| Formula | Symmetry | Case | experiment | Functional | Remark | Result |
|---|---|---|---|---|---|---|
| Mg4NiRh | #65 | -3% isotropic strain within the (010) plane | - | DFT (r2SCAN) | - | lowest zone-centre optic mode frequency (negative when imaginary) 138.2 cm⁻¹ |
| wurtzite CdS | - | uniaxial strain ε = +1% along [1-100] | unstrained CdS (wurtzite, P63mc): band gap = 2.41 eV (300 K) | PBEsol+D3(BJ)+SOC | - | calculated E_gap 1.00 eV |
| Ca4Au2BiP | #10 | - | - | DFT (r2SCAN) | - | mean distance between the bismuth site and the 6 closest atoms 3.243 angstrom |
| Pb2CdS2Se | #156 | - | - | DFT (PBEsol) | - | K0 64 GPa |
| Ag4Al | #71 | at a pressure of 10 GPa | - | EAM (force field) | without LO-TO splitting | ω_max(Γ) 281 cm⁻¹ |
| Ca2Cu3Si | #166 | lattice parameters set to Ca2Ir3Si values | - | DFT (r2SCAN) | - | ρλ along the c-axis 11.39 10⁻¹⁶ Ω m² |
| Zr4SbC2As | #187 | - | - | DFT (r2SCAN) | - | phonon-limited in-plane resistivity ρab at 300 K 63.09 micro-ohm cm; e-ph resistivity at 300 K (I ∥ c) 243.8 micro-ohm cm; λe-ph 0.997; electronic mean free path ℓ at 300 K 2.293 nm |
| Ag2HgSnS3Te | Cm | - | - | PET-MAD-S 1.6 (machine-learned potential) | without LO-TO splitting | ω_max(Γ) 322 cm⁻¹ |